Mg2LaTaO6 (R-3), +3% uniaxial strain along [11-20] / DFT (r2SCAN) (remark: doubtful: two programs disagree under PBEsol) / mean electron effective mass 1.04 m_e
In3Al5Sb7As (R3m) / DFT (r2SCAN) / formation energy -0.25 eV/atom
In4SeS3 (Cm) / PET-MAD-S 1.6+D3(BJ) (machine-learned potential) / shear modulus (Hill average) 15.70 GPa / Young's modulus (Hill average) 40.37 GPa / Poisson's ratio (Hill average) 0.286
ZrS3 (Cmcm), at 1.5 GPa / DD-r²SCANH / calculated band gap 1.97 eV; vs observed: ZrS3 (monoclinic, P21/m) at ambient pressure: optical gap 2.17 eV (single crystal, optical transmission)
AgHF2 (P6_3/mmc), +0.8% biaxial strain in the (0001) plane / GLLB-SC (remark: doubtful: the differences between the cells may be largely numerical noise or rounding) / hole mass (harmonic mean over directions) 4.872 m_e
TaRhCoCu (F-43m) / r²SCAN-L / formation energy -0.22 eV/atom
Hg6ZnCd5Se4Te8 (Fmm2), +1.2% shear strain between [100] and [010] / Stillinger-Weber (force field) / energy relative to the unstrained cell 0.216 meV/atom / shear stress 0.184 GPa
Li3NpO4 (Fmmm) / SevenNet-l3i5 (machine-learned potential) (remark: without LO-TO splitting) / highest zone-center phonon frequency 621 cm-1
HfZrMoTiO8 (P222), +1.6% uniaxial strain along [010], other dimensions held / DFT (r2SCAN) / largest spin moment on one atom 1.194 μB / energy relative to the unstrained cell 2.911 meV/atom / uniaxial stress, positive in tension 5.347 GPa
NaLaHf2O6 (P4/mmm) / DFT (r2SCAN) (remark: doubtful) / hole mass (harmonic mean over directions) 1.599 m_e
β-SnS (Cmcm), -1.6% uniaxial strain along [010] / DFT (LDA) / onset of strong absorption (10 per μm) 1.205 eV / reflectance at 589 nm 57.21 % / refractive index at 589 nm 5.285 / extinction coefficient at 589 nm 3.147 / refractive index at 193 nm 1.035 / extinction coefficient at 193 nm 2.056; vs observed: unstrained SnS (orthorhombic): refractive index 3.6 (single crystal, infrared, extrapolated to zero wavelength, excluding lattice and free-carrier parts, infrared reflection)
Ir3Au5 (P4/mmm), on the lattice of Ir3Rh5 / hybrid DFT (HSE06) / calculated band gap 0.00 eV
Cu3ZnAl2 (Imma), -1.2% biaxial strain in the (001) plane / MACE-MPA-0 (machine-learned potential) / volume 12.9 Å³/atom
PdS (P6_3/mmc), -2% biaxial strain in the (0001) plane / DFT (LDA) / density of states within about 0.2 eV of the Fermi level 0.472 states/eV per atom / energy relative to the unstrained cell 6.820 meV/atom / mean in-plane stress, positive in tension -3.342 GPa
WCo2Ni (P4/mmm), +1.2% uniaxial strain along [001] / DFT (PBEsol) / mean Fermi velocity 2.399 10⁵ m/s / energy relative to the unstrained cell 1.376 meV/atom / uniaxial stress, positive in tension 3.298 GPa
In7PAs4Sb2 (R3m) / PET-MAD-S 1.6 (machine-learned potential) / shear modulus (Hill average) 23.67 GPa / Young's modulus (Hill average) 61.72 GPa / elastic constant C11 88.65 GPa / elastic constant C12 36.47 GPa / elastic constant C13 30.90 GPa / elastic constant C33 97.55 GPa